Computed values

We ran HSE06 on the Sn2GaNb5 (100) surface (C2/c) (10.6 Å film) and found that its density of states within about 0.2 eV of the Fermi energy is 0.665 states/eV per atom.
We ran HSE06 on a (110) film of YSi2 (about 8 Å thick, with Sc for the outermost Y) and found that its density of states within about 0.2 eV of the Fermi energy is 0.351 states/eV per atom.
We ran PBEsol on the Ti6CSb2 (111) surface (Fm-3m) (4.8 Å film) and found that its density of states within about 0.2 eV of the Fermi energy is 1.301 states/eV per atom.
We ran r²SCAN on the Ni8Ir2Fe (110) surface (C2/m) (10.3 Å film) and found that its density of states within about 0.2 eV of the Fermi energy is 0.950 states/eV per atom, its degree of spin polarisation around E_F is -52.99 % and its largest atomic spin magnetic moment is 3.264 Bohr magnetons.
When the FeSc5 (110) surface (C2/m) (12.2 Å film) is calculated with r²SCAN, the density of states within about 0.2 eV of the Fermi energy is 1.300 states/eV per atom.
We ran PBEsol on Rh3W (Pmmn) and found that its density of states within about 0.2 eV of the Fermi energy is 0.820 states/eV per atom, its Hill-averaged shear modulus G_H is 156.0 GPa, its Young's modulus E in the Hill approximation is 402.2 GPa, its VRH Poisson's ratio is 0.289, its aggregate compressional wave velocity V_P is 5.978 km/s and its S-wave velocity of the polycrystalline material is 3.255 km/s.
We ran LDA on dimagnesium silicide (P-62m) and found that its density of states within about 0.2 eV of the Fermi energy is 0.234 states/eV per atom.
We ran r²SCAN on Zr2MoAu (P4/mmm) and found that its density of states within about 0.2 eV of the Fermi energy is 0.751 states/eV per atom and its average electron speed at the Fermi level is 4.120 10⁵ m/s.
When the SnAg4Pd (010) surface (C2/m) (8.5 Å film) is calculated with HSE06, the density of states within about 0.2 eV of the Fermi energy is 0.244 states/eV per atom.
When W2NbTa (Fm-3m) is calculated with r²SCAN, the density of states within about 0.2 eV of the Fermi energy is 0.704 states/eV per atom and the average electron speed at the Fermi level is 6.953 10⁵ m/s.
We ran MS1 on the Ge2SnTe4 (110) surface (C2/m) (7.7 Å film) and found that its density of states within about 0.2 eV of the Fermi energy is 0.291 states/eV per atom.
We ran SOGGA on Sn3Ru4Sc (I4/mmm) and found that its density of states within about 0.2 eV of the Fermi energy is 0.211 states/eV per atom.
We ran r²SCAN on the BiCu2Sc2 (101) surface (P4/mbm) (6.7 Å film) and found that its density of states within about 0.2 eV of the Fermi energy is 0.591 states/eV per atom.
When the Al3Ag7 (001) surface (P-1) (14.0 Å film) is calculated with HSE06, the density of states within about 0.2 eV of the Fermi energy is 0.287 states/eV per atom.
When the (101) surface of SrNi2Ga2 (I4/mmm) (11.5 Å film) is calculated with N12, the density of states within about 0.2 eV of the Fermi energy is 0.571 states/eV per atom.
We ran HSE06 on the (11-20) surface of Hf2PdNi3Al2 (P3m1) (8.2 Å film) and found that its density of states within about 0.2 eV of the Fermi energy is 0.439 states/eV per atom.
When the Ni2YbP2 (100) surface (I4/mmm) (11.5 Å film) is calculated with HSE06 (remark: doubtful), the density of states within about 0.2 eV of the Fermi energy is 0.308 states/eV per atom.
When the (110) surface of MgZrRuRh (F-43m) (8.9 Å film) is calculated with PBEsol, the density of states within about 0.2 eV of the Fermi energy is 0.747 states/eV per atom.
When the (110) surface of CrB-type YGe (Cmcm) (15.8 Å film) is calculated with mBEEF, the density of states within about 0.2 eV of the Fermi energy is 0.604 states/eV per atom.
We ran BEEF-vdW on Zn2RuSi (P6_3/mmc) (remark: doubtful) and found that its density of states within about 0.2 eV of the Fermi energy is 0.404 states/eV per atom.
We ran BLYP on the Ir3Nb (311) surface (Pm-3m) (5.9 Å film) and found that its density of states within about 0.2 eV of the Fermi energy is 1.126 states/eV per atom.
We ran r²SCAN on a (001) thin film of Ni3Rh2 (about 13 Å thick ({110} on the underlying cubic axes)) and found that its density of states within about 0.2 eV of the Fermi energy is 1.005 states/eV per atom, its degree of spin polarisation around E_F is -61.16 % and its largest atomic spin magnetic moment is 1.085 Bohr magnetons.
When the AlAu3Pd4 (100) surface (I4/mmm) (8.2 Å film) is calculated with r2SCAN+D3(BJ) (remark: doubtful), the density of states within about 0.2 eV of the Fermi energy is 0.241 states/eV per atom.
When the Nb3Ta5 (110) surface (P4/mmm) (7.0 Å film) is calculated with HSE06 (remark: doubtful), the density of states within about 0.2 eV of the Fermi energy is 0.972 states/eV per atom.
We ran r2SCAN+rVV10 on the CuNi3Co2 (0001) surface (P-3m1) (12.1 Å film) and found that its density of states within about 0.2 eV of the Fermi energy is 0.936 states/eV per atom, its degree of spin polarisation around E_F is -64.66 % and its largest atomic spin magnetic moment is 1.988 Bohr magnetons.
When the Al5Ni (110) surface (P4/mmm) (3.9 Å film) is calculated with LDA (remark: doubtful), the density of states within about 0.2 eV of the Fermi energy is 0.420 states/eV per atom.
We ran r2SCAN+rVV10 on an isolated sheet of HfSbTe4 (C2/m) (2 layers) and found that its density of states within about 0.2 eV of the Fermi energy is 0.365 states/eV per atom.
We ran PBEsol on the SnAuBa (100) surface (Imm2) (7.4 Å film) and found that its density of states within about 0.2 eV of the Fermi energy is 0.610 states/eV per atom.
We ran BLYP on the Ag5La4Ca (110) surface (P4/mmm) (10.5 Å film) and found that its density of states within about 0.2 eV of the Fermi energy is 1.084 states/eV per atom.
When Ir4Rh4Ni (I4/mmm) is calculated with r²SCAN, the density of states within about 0.2 eV of the Fermi energy is 1.205 states/eV per atom.
When a (100) film of Rh2Ge (about 11 Å thick, with Co for the outermost Rh) is calculated with r²SCAN, the density of states within about 0.2 eV of the Fermi energy is 0.662 states/eV per atom, the degree of spin polarisation around E_F is -8.31 % and the largest atomic spin magnetic moment is 1.984 Bohr magnetons.
When the Cu3Pt3Ti2 (10-10) surface (R32) (4.0 Å film) is calculated with HSE06, the density of states within about 0.2 eV of the Fermi energy is 0.546 states/eV per atom.